DFT results

- CsNbF6 [R-3, #148]: r2SCAN ΔHf -3.43 eV/atom
- Y16BC7S8 [P-1, #2]: HSE06 ΔHf -1.41 eV/atom
- NaCl-type LaO: r2SCAN ΔHf -3.06 eV/atom
- EuC2 [I4/mmm, #139]: r2SCAN ΔHf -0.19 eV/atom [experiment: EuC2 (phase not stated): formation enthalpy -15 kcal/mol (298 K)]
- Sc3Zr4N8 [C2/m, #12]: r2SCAN ΔHf -1.91 eV/atom
- AuZr7O16 [P1, #1]: r2SCAN ΔHf -3.21 eV/atom
- Cu24CrSn3W4S32 [I-42m, #121]: r2SCAN ΔHf -0.45 eV/atom
- Mg2Ag3Zn [Cmmm], no spin: r2SCAN ΔHf -0.16 eV/atom